Calculated properties

| compound | space group | theory | elastic modulus c15 [GPa] |
|---|---|---|---|
| Y2MnSnO6 | R3, rhombohedral | r2SCAN+U | -1.0 |